Formula, Space group, Theory, Result
RuIrGa₂, "P4/mmm, No. 123", r²SCAN, avg. Im ε_inter for λ from 800 to 2500 nm 13
Ca₂LaScSe₄, "P2/m, No. 10", r²SCAN+rVV10, mean atomic volume 24.9 Å³ per atom